Calculated properties

double perovskite Ba₂EuSbO₆ by r2SCAN meta-GGA => electrons per atom (filled shells, Sb 5s) 0.7, band centre from the valence band top (filled shells, Sb 5s) -7.73 eV, electrons per atom (filled shells, Sb 5p) 1.1, band centre from the valence band top (filled shells, Sb 5p) -4.56 eV, electrons per atom (filled shells, O 2p) 5.1, band centre from the valence band top (filled shells, O 2p) -2.27 eV
rock-salt AgCl (No. 225) by r2SCAN meta-GGA => electrons per atom (filled shells, Ag 4d) 9.9, band centre from the valence band top (filled shells, Ag 4d) -2.14 eV, electrons per atom (filled shells, Cl 3p) 5.6, band centre from the valence band top (filled shells, Cl 3p) -3.36 eV
HfMnAs2 (P-3m1) by r2SCAN meta-GGA => electrons per atom (filled shells, Hf 5d) 3.1, electrons per atom (filled shells, Mn 3d) 5.4, band centre from the Fermi level (filled shells, Mn 3d) -3.64 eV, electrons per atom (filled shells, As 4s) 1.6, band centre from the Fermi level (filled shells, As 4s) -11.66 eV, electrons per atom (filled shells, As 4p) 4.0
PtCrTe4 (P2/m) by r²SCAN+rVV10 => electrons per atom (filled shells, Te 5p) 4.2, band centre from the Fermi level (filled shells, Te 5p) -2.97 eV
Zr2MnZn (P4/mmm) by r2SCAN meta-GGA => electrons per atom (filled shells, Zr 4d) 3.4, band centre from the Fermi level (filled shells, Zr 4d) -1.84 eV, electrons per atom (filled shells, Mn 3d) 5.6, band centre from the Fermi level (filled shells, Mn 3d) -2.64 eV, electrons per atom (filled shells, Zn 3d) 9.9, band centre from the Fermi level (filled shells, Zn 3d) -7.29 eV
orthorhombic SrPdAl (No. 62) by r2SCAN meta-GGA => electrons per atom (filled shells, Pd 4d) 9.5, band centre from the Fermi level (filled shells, Pd 4d) -3.29 eV, electrons per atom (filled shells, Al 3p) 2.4, band centre from the Fermi level (filled shells, Al 3p) -2.29 eV
monoclinic BiMgFeO₅ (No. 14) by r²SCAN+U => electrons per atom (filled shells, Bi 6s) 1.0, band centre from the valence band top (filled shells, Bi 6s) -9.16 eV, electrons per atom (filled shells, Bi 6p) 1.1, band centre from the valence band top (filled shells, Bi 6p) -4.23 eV, electrons per atom (filled shells, Fe 3d) 5.7, band centre from the valence band top (filled shells, Fe 3d) -5.42 eV
rhombohedral FeTi₃V₂(PO₄)₆ (No. 146) by r²SCAN+U => electrons per atom (filled shells, Fe 3d) 6.1, band centre from the valence band top (filled shells, Fe 3d) -3.44 eV, electrons per atom (filled shells, Ti 3d) 1.9, band centre from the valence band top (filled shells, Ti 3d) -6.49 eV, electrons per atom (filled shells, V 3d) 3.4, band centre from the valence band top (filled shells, V 3d) -1.20 eV
trigonal LiBaGaF₆ (No. 149) by r2SCAN meta-GGA => electrons per atom (filled shells, F 2p) 5.7, band centre from the valence band top (filled shells, F 2p) -1.09 eV
hexagonal ZrAuAl (No. 186) by r2SCAN meta-GGA => electrons per atom (filled shells, Zr 4d) 3.1, band centre from the Fermi level (filled shells, Zr 4d) -2.40 eV, electrons per atom (filled shells, Au 5d) 9.5, band centre from the Fermi level (filled shells, Au 5d) -5.79 eV, electrons per atom (filled shells, Al 3p) 2.6, band centre from the Fermi level (filled shells, Al 3p) -3.01 eV
trigonal CeMg₂P₂ (No. 164) by r2SCAN meta-GGA => electrons per atom (filled shells, Ce 5d) 2.3, electrons per atom (filled shells, Ce 4f) 1.2, band centre from the Fermi level (filled shells, Ce 4f) -0.67 eV, electrons per atom (filled shells, P 3p) 4.5, band centre from the Fermi level (filled shells, P 3p) -3.67 eV
orthorhombic BaSr₂RuO₅ (No. 71) by r2SCAN meta-GGA => electrons per atom (filled shells, Ba 5p) 5.9, band centre from the Fermi level (filled shells, Ba 5p) -13.01 eV, electrons per atom (filled shells, Ru 4d) 5.9, band centre from the Fermi level (filled shells, Ru 4d) -4.03 eV, electrons per atom (filled shells, O 2p) 5.1, band centre from the Fermi level (filled shells, O 2p) -3.79 eV